Computed values

| formula | symmetry | theory | calculated energy band gap [eV] |
|---|---|---|---|
| Hf3Ta3Zr2V | R3 | vdW-DF3-opt1 | 0.00 |